First-principles data

DFT (PBEsol) run on Cr1 Cu2 Se4 Si1 (space group Fmm2) finished: theoretical energy band gap = 0.00 eV